Simulation summary

compound & system & method & remark & result \\
\hline
thermal ALD of Mo3Si on Si-terminated Mo3Si(110) from Mo(CO)6, then SiH4, then H2 & doses: 10 Pa for 2 s then 100 Pa for 10 s then 100 Pa for 10 s, with 5 s purges & a mean-field microkinetic model on rev-vdW-DF2 (worse than guessing on published processes) & this model missed its lab check; growth from the precursor alone may be false; the model has no sink for the precursor's carbon, so any that stays limits growth; no growth of Mo3Si; that may be false, as this functional puts deposition too far uphill & net GPC (Mo, 400 °C) 0.015 atoms/nm²; net GPC (Si, 400 °C) 0.031 atoms/nm² \\
(Mg, Nb) co-doped layered hexagonal GaN with 8.33% Mg and 4.17% Nb on the cation sites, layers held flat & fully relaxed, single Ga$_{42}$Mg$_{4}$Nb$_{2}$N$_{48}$ SQS & r2SCAN meta-GGA & the same calculation in HSE06 missed its lab check & computed band-gap energy (counting any defect levels) 1.83 eV \\
isolated Mg atom on free-standing monolayer h-BN with a 55-77 Stone-Wales defect & saddle-point geometry for through-sheet diffusion & r²SCAN+rVV10 & the atom heals the defect & z − z$_{mid}$, with z$_{mid}$ the mid-plane of the sheet -3.63 Å; Bader charge of Mg 0.06 e; site-projected moment of Mg (Hirshfeld scheme) 0.00 μB; net spin moment 0 μB; shortest Mg-N distance 3.65 Å; shortest Mg-B distance 3.84 Å \\
the reaction SiH3OH* → SiH3* + OH* on Mo(110) & - & r²SCAN+rVV10//rev-vdW-DF2 & not checked against measurements & reaction energy at infinite separation of the adsorbed species -0.31 eV \\